Calculated properties

crystal & symmetry & functional & cell volume per atom [A^3/atom] \\
\hline
RbBaAuC4 & R3m & DFT (r2SCAN) & 30.4 \\